Simulation summary

Formula & Space group & Functional & Density of states within about 0.4 eV of the Fermi energy [states/eV per atom] \\
\hline
Ba3Li2ZnCd3Ga6 & C2 & SOGGA11 & 0.537 \\